Calculated properties

r2SCAN predicts that the magnesium–carbon complex (Mg_Hf–C_O) in monoclinic HfO2 (charge +1, at a 3-fold site of O, C1 symmetry, atom: the defect's C, with 2 O, 1 Mg and 2 Hf as neighbours) has a highest single-atom vibrational wavenumber with all other atoms frozen of 852 cm⁻¹, an Einstein wavenumber along the intermediate principal axis (all other atoms fixed) of 618 cm⁻¹ and an Einstein wavenumber along the softest principal axis (all other atoms fixed) of 567 cm⁻¹.

ωB97M-V//r2SCAN+rVV10 predicts that the reaction O-AlCl2* + H → O-AlCl* + HCl (ligand's removal by a hydrogen atom; following O-H* + AlCl3 → O-AlCl2* + HCl; the grafted Al is bonded to one O and one OH of the surface) on silanol-terminated SiO2(101) in the α-cristobalite structure, α_OH = 4.9 OH/nm² (single silanols only) (1.63 nm² cell) (remark: not checked against measurements) has a reactant adsorption energy (negative if bound) of 0.04 eV, a reaction energy from separated reactants to separated products of 1.07 eV, a reaction energy excluding product desorption (separated reactants to adsorbed products) of 0.71 eV and a desorption energy of the gaseous product of 0.37 eV.

RPBE on PBEsol geometries predicts that the edge dislocation with Burgers vector along ⟨100⟩ in Mo (Im-3m, no. 229) (Burgers vector ⟨100⟩, line along ⟨011⟩, glide plane (011), dipole array with cores 20 Å apart) (remark: not checked against measurements) has a line energy of the dislocation, sum of core energy and elastic strain energy of 2.351 eV/Å.

r2SCAN+rVV10 gives wurtzite GaN with As on 8.33% of the anion sites (stress-free, Ga48N44As4 cell, single domain) (remark: not checked against measurements) a piezoelectric tensor element e33 of 0.76 C m⁻², a piezoelectric tensor element e31 of -0.34 C m⁻², a piezoelectric tensor element e15 of -0.25 C m⁻² and an effective piezoelectric stress coefficient e31,f of a clamped film of -0.53 C m⁻².

scalar-relativistic Hartree-Fock gives an isolated pair of neutral P and Cu atoms (lowest electronic state found, head-on collision, by centre-of-mass energy) (remark: not checked against measurements) a classical turning point at 1000 eV of 0.4706 Å and a classical turning point at 3000 eV of 0.3155 Å.

LAK with a full core hole on r2SCAN geometries predicts that an O atom (neighbours Ga at 1.85 Å (which has 4 O), Zn at 1.91 Å (3 O), Zn at 2.06 Å (4 O), Zn at 2.08 Å (3 O); 3.04 Å from the defect) at an O vacancy (charge 0; the missing O was bonded to 1 Ga and 3 Zn; nearest metals Ga at 1.6 Å, Zn at 1.7 Å, Zn at 2.5 Å, Zn at 2.6 Å and Zn at 3.7 Å) in low-density amorphous InGaZnO4 (5.24 g/cm³) (1 eV broadening, energy scale calibrated to ZnO's measured peak) (remark: such values missed their lab check; a learned potential made the glass) has a X-ray absorption onset E_onset at the O K edge (0.25 Mb criterion) of 532.26 eV, an E_centroid (O K-edge XAS, 528–548 eV) of 538.58 eV, a photon energy of the 1st of 3 absorption maxima at the oxygen K edge of 533.3 eV, a position of the 2nd of 3 oxygen K-edge absorption peaks of 535.5 eV and an energy of the 3rd of 3 peaks in the O K-edge XAS spectrum of 543.9 eV.

optB88-vdW//rev-vdW-DF2 gives the reaction WCp2* + H* → W(Cp)* + CpH* on W(110) (remark: this method puts whole depositions too far uphill) an energy change of the surface reaction, each species adsorbed on its own of 0.56 eV.

PBEsol predicts that the Ruddlesden-Popper phase Sr3Ti2O7 with 1 La-for-Sr and 1 Sc-for-Ti substitutions per 2 formula units (lowest arrangement found, stress-free, space group P1, the ideal Ruddlesden-Popper cell's axes a ≤ b, single domain at 0 K and fixed strain) (remark: the same calculation in r2SCAN+rVV10 missed its lab check; the cell is polar, so this may be a frozen ferroelectric's response) has a lowest principal value of the static dielectric constant κ of 24.9, a principal static dielectric constant ε_2 (ε_1 ≤ ε_2 ≤ ε_3) of 55.0 and a largest eigenvalue of the static dielectric tensor of 99.4.

PBEsol gives the band of the antisymmetric deformation of SiH3 bonded to Si (mixed with the scissor of SiH2 bonded to C and Si; 2 modes per cell) at the reacting site after the step Si2H6(g) → Si2H5* + H* (at the two atoms of one dimer (bare Si and bare C)) on clean (2 × 1) Si(001) surface (2.4 nm² cell) (remark: the product may have lower forms) an ω_harm (intensity-weighted mean) of 862 cm⁻¹.

transition-state theory on r2SCAN+rVV10 gives the reaction Ta(NtBu)(NMe2)3 → Ta(NMe2)3* + NtBu* (Ta(NtBu)(NMe2)3 = (tert-butylimido)tris(dimethylamido)tantalum) on clean Ru(0001) (1.01 nm² cell, gas at 10 Pa) (remark: this method missed its lab check on sticking probabilities; crowded by its periodic images; with estimated vibrations) a log10 of the frequency factor for reaction of the adsorbed molecule in s⁻¹ at 250 °C of 13.1 and a log k (base 10, k in s⁻¹) for the surface reaction from the adsorbed state at 250 °C of 5.6.

LAK + Boltzmann transport with a constant mean free path gives Heusler Ni2HfGa (r2SCAN structure) (remark: not checked against measurements) an orbital magnetoresistance with the field perpendicular to the current (three-axis average, field × mean free path = 100 T nm) of 1.4 %, an orbital magnetoresistance with the field perpendicular to the current (three-axis average, field × mean free path = 1000 T nm) of 38 %, a three-axis-averaged longitudinal orbital magnetoresistance at Bλ = 100 T·nm of 0.84 % and a three-axis-averaged longitudinal orbital magnetoresistance at Bλ = 1000 T·nm of 13 %.

RPBE on rescaled rev-vdW-DF2 geometries predicts that a single P-for-Si substitution 4.6 Å deep in the Si/Ti-terminated C54-TiSi2(131) slab (axes a < b < c) (remark: the same calculation in rev-vdW-DF2 missed its lab check on pure metals) has a P-on-Si defect formation energy E_f (chemical potentials: gas-phase PH3 − 3/2 H2 for P, elemental solid for Si) of -0.25 eV.